Calculated properties

| Compound | Case | Functional | Singlet-to-triplet electronic energy change [eV] |
|---|---|---|---|
| gaseous Rh(PF3)2⁺ | singlet, cation of: bis(trifluorophosphine)rhodium | r²SCAN-D4//ωB97X-D3(BJ) | 0.62 |